NiP2 (Pnnm) | OFR2 | enthalpy of formation -0.5 eV atom⁻¹; vs observed: NiP2 (C2/c): formation enthalpy = -129.3 kJ/mol, or -0.4467 eV/atom (298 K, relative to white phosphorus)
orthorhombic CeThO4 (Pmmn) | r2SCAN meta-GGA | bulk modulus B 194 GPa